First-principles data

Ge2 Ti1 Zr2 [P4/mbm] was studied in DFT-PBEsol, where its C33 equals 213.1 GPa, its C44 equals 115.6 GPa, its Poisson's ratio from the Hill-averaged bulk and shear moduli equals 0.237, its aggregate compressional wave velocity VP equals 6.092 km s⁻¹, its polycrystalline shear wave velocity equals 3.578 km s⁻¹ and its Debye temperature from elastic constants equals 450.8 K. Within DFT-PBEsol, Au6 Ba2 Pd1 Si1 [R3̄m] is found to have a C33 of 105.2 GPa, a C44 of 24.08 GPa, a Poisson's ratio from the Hill-averaged bulk and shear moduli of 0.383, an aggregate compressional wave velocity VP of 3.162 km s⁻¹, a polycrystalline shear wave velocity of 1.376 km s⁻¹ and a Debye temperature from elastic constants of 161.7 K. Within DFT-PBEsol, ZrAuGa [P63mc] is found to have a C33 of 185.1 GPa, a C44 of 76.89 GPa, a Poisson's ratio from the Hill-averaged bulk and shear moduli of 0.284, an aggregate compressional wave velocity VP of 4.571 km s⁻¹, a polycrystalline shear wave velocity of 2.509 km s⁻¹ and a Debye temperature from elastic constants of 317.1 K. Within DFT-PBEsol, Zn4SSeTe2 [I-42m] is found to have a C33 of 81.46 GPa, a C44 of 35.78 GPa, a Poisson's ratio from the Hill-averaged bulk and shear moduli of 0.303, an aggregate compressional wave velocity VP of 4.210 km s⁻¹, a polycrystalline shear wave velocity of 2.240 km s⁻¹ and a Debye temperature from elastic constants of 257.5 K. Nb1 Ta7 [I4/mmm] was studied in DFT-PBEsol, where its C33 equals 282.7 GPa, its C44 equals 65.47 GPa and its Poisson's ratio from the Hill-averaged bulk and shear moduli equals 0.360. Al3 Nb1 Ni2 [P4/mmm] was studied in WC, where its C33 equals 211.5 GPa, its C44 equals 125.5 GPa, its Poisson's ratio from the Hill-averaged bulk and shear moduli equals 0.288, its aggregate compressional wave velocity VP equals 6.711 km s⁻¹, its polycrystalline shear wave velocity equals 3.664 km s⁻¹ and its Debye temperature from elastic constants equals 512.8 K. Zr2PtGa2 [P4/mbm] was studied in DFT-PBEsol, where its C33 equals 226.7 GPa, its C44 equals 109.8 GPa, its Poisson's ratio from the Hill-averaged bulk and shear moduli equals 0.280, its aggregate compressional wave velocity VP equals 5.139 km s⁻¹, its polycrystalline shear wave velocity equals 2.841 km s⁻¹ and its Debye temperature from elastic constants equals 363.3 K. Ca2 Pd6 Sb3 [P6̄2m] was studied in DFT-PBEsol, where its C33 equals 147.5 GPa, its C44 equals 30.42 GPa, its Poisson's ratio from the Hill-averaged bulk and shear moduli equals 0.383, its aggregate compressional wave velocity VP equals 3.876 km s⁻¹, its polycrystalline shear wave velocity equals 1.690 km s⁻¹ and its Debye temperature from elastic constants equals 208.3 K. WPd4 [I4/m] was studied in DFT-PBEsol, where its C33 equals 334.5 GPa, its C44 equals 133.7 GPa, its Poisson's ratio from the Hill-averaged bulk and shear moduli equals 0.327, its aggregate compressional wave velocity VP equals 5.180 km s⁻¹, its polycrystalline shear wave velocity equals 2.629 km s⁻¹ and its Debye temperature from elastic constants equals 359.5 K. Ge4 Pd2 Pt1 [R3̄m] was studied in DFT-PBEsol, where its C33 equals 243.1 GPa, its C44 equals 30.56 GPa, its Poisson's ratio from the Hill-averaged bulk and shear moduli equals 0.399, its aggregate compressional wave velocity VP equals 4.205 km s⁻¹, its polycrystalline shear wave velocity equals 1.726 km s⁻¹ and its Debye temperature from elastic constants equals 225.1 K. Ag1 Sc6 Zr2 [P6̄2m] was studied in DFT-PBEsol, where its C33 equals 117.5 GPa, its C44 equals 33.92 GPa, its Poisson's ratio from the Hill-averaged bulk and shear moduli equals 0.295, its aggregate compressional wave velocity VP equals 5.024 km s⁻¹, its polycrystalline shear wave velocity equals 2.710 km s⁻¹ and its Debye temperature from elastic constants equals 320.4 K. Within DFT-PBEsol, Ba4SnF10 [I4/m] is found to have a C33 of 99.41 GPa, a C44 of 24.32 GPa, a Poisson's ratio from the Hill-averaged bulk and shear moduli of 0.334, an aggregate compressional wave velocity VP of 4.427 km s⁻¹, a polycrystalline shear wave velocity of 2.212 km s⁻¹ and a Debye temperature from elastic constants of 277.9 K. Within DFT-PBEsol, Ag3 Au1 Se2 [R32] is found to have a C33 of 180.7 GPa, a C44 of 7.15 GPa, a Poisson's ratio from the Hill-averaged bulk and shear moduli of 0.425, an aggregate compressional wave velocity VP of 3.101 km s⁻¹, a polycrystalline shear wave velocity of 1.122 km s⁻¹ and a Debye temperature from elastic constants of 136.8 K. Within DFT-r2SCAN, Hf3Nb3CoSb2 [P-62m] is found to have a C33 of 248.0 GPa, a C44 of 83.13 GPa, a Poisson's ratio from the Hill-averaged bulk and shear moduli of 0.286, an aggregate compressional wave velocity VP of 4.908 km s⁻¹, a polycrystalline shear wave velocity of 2.689 km s⁻¹ and a Debye temperature from elastic constants of 333.5 K. MgSc2Sn2 [P4/mbm] was studied in DFT-PBEsol, where its C33 equals 110.7 GPa, its C44 equals 58.30 GPa, its Poisson's ratio from the Hill-averaged bulk and shear moduli equals 0.230, its aggregate compressional wave velocity VP equals 5.069 km s⁻¹, its polycrystalline shear wave velocity equals 3.002 km s⁻¹ and its Debye temperature from elastic constants equals 349.6 K. Within DFT-PBEsol, Ge6 Ir4 La1 [I4̄2m] is found to have a C33 of 316.1 GPa, a C44 of 78.69 GPa, a Poisson's ratio from the Hill-averaged bulk and shear moduli of 0.321, an aggregate compressional wave velocity VP of 4.727 km s⁻¹, a polycrystalline shear wave velocity of 2.427 km s⁻¹ and a Debye temperature from elastic constants of 309.1 K.